Calculated properties

crystal  case  functional  remark  result
isolated neutral Pd–Tl diatomic system  lowest electronic state found, unrestricted calculation  scalar-relativistic r2SCAN  -  twice the total spin projection (2S_z) at 1.6 Å 1; twice the total spin projection (2S_z) at 1.8 Å 1; twice the total spin projection (2S_z) at 2 Å 1; twice the total spin projection (2S_z) at 2.2 Å 1; twice the total spin projection (2S_z) at 2.4 Å 1
isolated neutral K–Sc diatomic system  lowest electronic state found, unrestricted calculation  scalar-relativistic Hartree-Fock  unlike r2SCAN's  twice the total spin projection (2S_z) at 0.3 Å 2; twice the total spin projection (2S_z) at 0.35 Å 2; twice the total spin projection (2S_z) at 1 Å 6
isolated neutral Li–Ru diatomic system  lowest electronic state found, unrestricted calculation  scalar-relativistic r2SCAN  -  twice the total spin projection (2S_z) at 0.35 Å 1; twice the total spin projection (2S_z) at 0.4 Å 1; twice the total spin projection (2S_z) at 0.45 Å 1; twice the total spin projection (2S_z) at 0.5 Å 1; twice the total spin projection (2S_z) at 0.6 Å 1; twice the total spin projection (2S_z) at 0.7 Å 1
isolated neutral Re–Pt diatomic system  lowest electronic state found, unrestricted calculation  scalar-relativistic PBE0  unlike r2SCAN's  twice the total spin projection (2S_z) at 1.3 Å 1
an isolated pair of neutral Os and Bi atoms  lowest electronic state found, spin-unrestricted  scalar-relativistic r2SCAN  -  twice the total spin projection (2S_z) at 0.5 Å 1; twice the total spin projection (2S_z) at 0.6 Å 1; twice the total spin projection (2S_z) at 0.7 Å 1; twice the total spin projection (2S_z) at 0.8 Å 1; twice the total spin projection (2S_z) at 0.9 Å 1; twice the total spin projection (2S_z) at 1 Å 1
an isolated pair of neutral N and Zn atoms  lowest electronic state found, spin-unrestricted  scalar-relativistic r2SCAN  -  twice the total spin projection (2S_z) at 0.4 Å 1; twice the total spin projection (2S_z) at 0.45 Å 1; twice the total spin projection (2S_z) at 0.5 Å 1; twice the total spin projection (2S_z) at 0.6 Å 1; twice the total spin projection (2S_z) at 0.7 Å 1; twice the total spin projection (2S_z) at 0.8 Å 1
an isolated pair of neutral Rh and In atoms  lowest electronic state found, spin-unrestricted  scalar-relativistic r2SCAN  -  twice the total spin projection (2S_z) at 1.5 Å 0.00; twice the total spin projection (2S_z) at 1.6 Å 0.00; twice the total spin projection (2S_z) at 1.8 Å 0.00; twice the total spin projection (2S_z) at 2.2 Å 2
isolated neutral He–Mo diatomic system  lowest electronic state found, unrestricted calculation  scalar-relativistic MP2  unlike r2SCAN's  twice the total spin projection (2S_z) at 0.7 Å 0.00; twice the total spin projection (2S_z) at 0.8 Å 0.00; twice the total spin projection (2S_z) at 0.9 Å 0.00
isolated neutral Cr–Ni diatomic system  lowest electronic state found, unrestricted calculation  scalar-relativistic r2SCAN  spin-contaminated, so the true ground state's may differ  twice the total spin projection (2S_z) at 1.8 Å 4; twice the total spin projection (2S_z) at 2 Å 4
an isolated pair of neutral B and Y atoms  lowest electronic state found, spin-unrestricted  scalar-relativistic ωB97M-V  unlike r2SCAN's  twice the total spin projection (2S_z) at 0.35 Å 0.00; twice the total spin projection (2S_z) at 1.8 Å 0.00
isolated neutral Tl–Pb diatomic system  lowest electronic state found, unrestricted calculation  scalar-relativistic r2SCAN  -  twice the total spin projection (2S_z) at 0.45 Å 1; twice the total spin projection (2S_z) at 0.5 Å 1; twice the total spin projection (2S_z) at 0.6 Å 3; twice the total spin projection (2S_z) at 0.7 Å 1; twice the total spin projection (2S_z) at 0.8 Å 1; twice the total spin projection (2S_z) at 0.9 Å 1
isolated neutral Sc–Sn diatomic system  lowest electronic state found, unrestricted calculation  scalar-relativistic r2SCAN  -  twice the total spin projection (2S_z) at 2.2 Å 1
isolated neutral Li–K diatomic system  lowest electronic state found, unrestricted calculation  scalar-relativistic ωB97M-V  unlike r2SCAN's  twice the total spin projection (2S_z) at 0.125 Å 2
isolated neutral Ru–Pd diatomic system  lowest electronic state found, unrestricted calculation  scalar-relativistic r2SCAN  spin-contaminated, so the true ground state's may differ  twice the total spin projection (2S_z) at 0.6 Å 2
isolated neutral Mo–Cs diatomic system  lowest electronic state found, unrestricted calculation  scalar-relativistic MP2  unlike r2SCAN's  twice the total spin projection (2S_z) at 1.3 Å 1
isolated neutral Ca–Pt diatomic system  lowest electronic state found, unrestricted calculation  scalar-relativistic r2SCAN  -  twice the total spin projection (2S_z) at 0.3 Å 2; twice the total spin projection (2S_z) at 0.35 Å 2; twice the total spin projection (2S_z) at 0.4 Å 2; twice the total spin projection (2S_z) at 0.45 Å 2; twice the total spin projection (2S_z) at 0.5 Å 2; twice the total spin projection (2S_z) at 0.6 Å 2